[r2SCAN] BaCd(110) slab [Pm-3m], 14.7 Å thick film: density of electronic states g(E) within roughly 0.2 eV on either side of the Fermi level = 0.837 states/eV per atom
[LDA] NbNiPZr(010) slab [P2_1/m], 8.9 Å thick film: density of electronic states g(E) within roughly 0.2 eV on either side of the Fermi level = 1.011 states/eV per atom